Computed values

## the aqueous cleavage of the Si-C bond of SiF3-C(SiH3)3 (a cluster model of SiC or SiCO) by F⁻, 3 further explicit waters, etchant at 1 mol/L, associative path
r²SCAN-D4/SMD//B3LYP-D4 results
remark: this method missed its lab check; no saddle was found, so a constrained structure stands in for it
Gibbs energy of the third transition state relative to the separated reactants (Si-C breaks, 25 °C): 63.5 kJ/mol

## the aqueous cleavage of the Si-N bond of SiF2-NH in the ring SiF2NH(SiH2NH)3 (a cluster model of silicon nitride) by HF with H3O⁺, 3 further explicit waters, etchant at 1 mol/L, its parts already together, associative path
ωB97M-V/C-PCM//B3LYP-D4 results
remark: this method missed its lab check; no saddle was found, so a constrained structure stands in for it
Gibbs free energy change from the isolated reactants to transition state 3 (silicon–nitrogen bond scission) at 25 °C: -10.9 kJ mol⁻¹